monoclinic Ir3 Mo1 Pt2 (C2/m), lattice fixed to that of MoIr₃Co₂ / HSE06 / DOS near E_F (about ±0.2 eV) 0.580 states/eV per atom
Co5AgAl6 (Cmmm) / LDA / magnetization M 0.12 μB/atom
tetragonal Co1 In1 Mn2 N1 (P4/mmm), (001) in-plane biaxial strain of +1% / PBEsol / DOS near E_F (about ±0.2 eV) 0.965 states/eV per atom / electron spin polarization in an energy window around E_F -15.46 % / max. atomic spin moment m_s 1.625 μ_B / E(ε) − E(0) 2.933 meV per atom / average in-plane stress (tensile positive) 4.080 GPa
monoclinic Te5 Tl2 (C2/m) / PBEsol / a-axis lattice constant 10.91 Å / lattice parameter b 8.502 Å / volumetric mass density 7.599 g cm⁻³ / mean nearest-neighbor separation 3.061 Å / lattice angle β of the conventional cell 114.3 degrees
cubic Cd1 Cr2 Te4 (Fd-3m) / MACE-MPA-0 (machine-learned potential) / lowest zone-centre optic mode frequency (negative when imaginary) 56.62 1/cm
orthorhombic InS (indium monosulfide) (Pnnm), +3% [100] uniaxial strain, lateral dimensions fixed / TASK (remark: doubtful) / hole effective mass (harmonic mean over directions) 0.721 m₀
tetragonal As3 Pd4 Sb1 Sr2 (P-4m2) / PET-MAD-S 1.6 (machine-learned potential) / shear modulus (VRH average) 27.97 GPa / Hill-averaged Young's modulus 76.00 GPa / stiffness matrix element C11 128.9 GPa / stiffness matrix element C12 53.73 GPa / stiffness matrix element C13 80.74 GPa / stiffness matrix element C33 123.2 GPa
Sc2Pd6B (Fm-3m) / PET-MAD-S 1.6 (machine-learned potential) (remark: without LO-TO splitting) / maximum zone-center phonon frequency (no LO-TO splitting) 562 1/cm
half-Heusler NiMnSb (F-43m), +2.25% biaxial strain in the (001) plane / LDA / DOS near E_F (about ±0.2 eV) 0.281 states/eV per atom / mean magnitude of the group velocity on the Fermi surface 7.242 10⁵ m/s / electron spin polarization in an energy window around E_F 69.68 % / max. atomic spin moment m_s 3.435 μ_B / E(ε) − E(0) 9.639 meV per atom / average in-plane stress (tensile positive) 4.399 GPa; vs measured: unstrained NiMnSb (half-Heusler, F-43m): ordered moment 3.85 μB (for Mn, spin moment only, XMCD sum rules)
monoclinic Re1 S4 Sn1 (C2/m), lattice fixed to that of SnReSe₄ / r2SCAN / magnetization M 0.47 μB/atom
triclinic C₂₂H₁₅I₂O₆P (P1) / SevenNet-0+D3(BJ) (machine-learned potential) / volume 11.6 Å3/atom
Cd4Te2SSe (Cm) / r2SCAN / calculated direct band gap 0.897 eV